Simulation summary

1. Dy3Ni13B2 [P6/mmm], (0001) facet: RPBE ΔE_N (RPBE) -0.36 eV
2. Y2HfN3 [P-3m1], (10-12) facet: RPBE ΔE_N (RPBE) 0.56 eV
3. Zr4TaC5 [I4/m]: RPBE ΔE_N (RPBE) -0.26 eV
4. Lu2Co3Ga [P63/mmc], (10-12) surface: RPBE ΔE_N (RPBE) -1.14 eV